With RPBE//r2SCAN+rVV10, we obtain for the etch step (*O)SiF3 + *Si-F → *O-*Si + SiF4(g) (SiF4 leaving, with a neighbour's F; once the site has reacted with 2 HF) on amorphous SiO2 with a surface F coverage of 4.1 nm⁻² (at the Si that starts bonded to F at 1.56, F at 1.57, F at 1.57 and O at 1.60 Å, whose 1.60 Å bond breaks, 1.45 nm² cell) (remark: r2SCAN+rVV10 missed its lab check on barriers; one patch of a glass that a learned potential made; one site of one small amorphous model; the surface is metastable, as it has a lower form) an activation barrier of 3.35 eV and a reverse barrier (from the adsorbed products) of 1.37 eV.
Calculations on a C atom (in C6H15O3Si; bonded to 2 H, O and C; C-O 1.45 Å, C-C 1.51 Å; one of 2 alike) of reacted Si(OEt)4 (split into C6H15O3Si (on Hf and O) and C2H5O (on Hf)) on bare monoclinic HfO2(001) (coverage 0.95 per nm²) with r2SCAN+rVV10 (remark: the surface is metastable, as it has a lower form; other products may be lower) yield a bond length C-H of 1.09 Å and a height above the adsorbate-free surface's top heavy atom of 2.4 Å.